DFT results

## wurtzite-structure Al₀.₇₅Sc₀.₂₅N with 16.7% of its cation sites occupied by Ga, (0001)-oriented film at -1% biaxial strain, single Al₂₈Sc₁₂Ga₈N₄₈ special quasirandom structure
r2SCAN+rVV10 results
remark: this method missed its lab check
basal-plane high-frequency permittivity ε_∞,11, 3 ∥ c: 4.95
ion-clamped dielectric constant parallel to c: 5.16

## wurtzite AlN with Mg on 16.7% of the cation sites and Zr on 16.7% of the cation sites, (0001) film at -3% biaxial strain, one quasi-random Al32Mg8Zr8N48 cell
DFT (LDA) results
remark: the same calculation in r2SCAN+rVV10 missed its lab check
basal-plane high-frequency permittivity ε_∞,11, 3 ∥ c: 5.35
ion-clamped dielectric constant parallel to c: 5.58

## wurtzite-type Al₀.₇₅Sc₀.₂₅N with calcium substituted on 8.33% and hafnium on 8.33% of the cation sites, stress-free, Al₂₈Sc₁₂Hf₄Ca₄N₄₈ SQS supercell, one configuration
r2SCAN+rVV10 results
remark: this method missed its lab check
basal-plane high-frequency permittivity ε_∞,11, 3 ∥ c: 5.13
ion-clamped dielectric constant parallel to c: 5.39

## wurtzite-structure AlN with 4.17% of its cation sites occupied by Er, stress-free, Al₄₆Er₂N₄₈ SQS supercell, one configuration
r2SCAN+rVV10 results
remark: this method missed its lab check
basal-plane high-frequency permittivity ε_∞,11, 3 ∥ c: 4.32
ion-clamped dielectric constant parallel to c: 4.50